PBEsol predicts that MnNF (Pmn21) (+2% uniaxial strain along [001], other dimensions held) has an average DOS within approximately ±0.4 eV of the Fermi level of 0.541 states/eV per atom, a spin polarisation near the Fermi level of -32.52 %, a highest spin moment of any atom of 2.943 μ_B, an energy difference ΔE with respect to the unstrained lattice of 0.881 meV atom⁻¹ and a σ (uniaxial, tension positive) of 1.918 GPa.

PBE gives rhombohedral LiNaNb2O6 (#146) (P = 6 GPa) a volume of 11.3 Å³/atom.

PBEsol gives trigonal Co2Ir (#164) (P = 20 GPa) (remark: not the ground state) a magnetic moment per atom of 0.98 μB/atom.

r²SCAN+D3(BJ) predicts that hexagonal MoSeTe (#187) (-4.5% equibiaxial strain in (0001)) has an energy difference ΔE with respect to the unstrained lattice of 60.20 meV atom⁻¹ and a direction-averaged in-plane stress σ_ip (positive for tension) of -10.14 GPa.

PBE+U predicts that monoclinic Fe3Mg2O8Ti (#15) has a highest spin moment of any atom of 4.310 μ_B.

r²SCAN+D3(BJ) gives trigonal Nb3Se7TeW (#156) (+0.75% equibiaxial strain in (0001)) a unit-cell edge length a of 3.467 angstrom, a lattice parameter c of 26.06 angstrom, a ρ of 6.997 g/cm^3, an average nearest-neighbour interatomic distance of 2.602 angstrom, a shortest Nb nearest-neighbour distance of 2.570 angstrom and a longest center-to-vertex distance in the Nb coordination polyhedron of 2.787 angstrom.

PBEsol predicts that trigonal In6N5P (#157) (remark: doubtful) has a C44 of 40.70 GPa, a polycrystalline Poisson's ratio ν (Hill average) of 0.329, an empirically predicted hardness H_V of 6.944 GPa, a longitudinal sound velocity v_l (polycrystalline) of 5.265 km s⁻¹, a polycrystalline transverse sound velocity of 2.661 km s⁻¹ and an elastic-constant Debye temperature T_D of 346.6 K.

PBE predicts that NaNbS2 (P63/mmc) (+3% biaxial strain in the (10-10) plane) has a harmonic average of the effective mass of holes over crystal directions of 0.669 m_e, an energy difference ΔE with respect to the unstrained lattice of 14.55 meV atom⁻¹ and a direction-averaged in-plane stress σ_ip (positive for tension) of 4.316 GPa.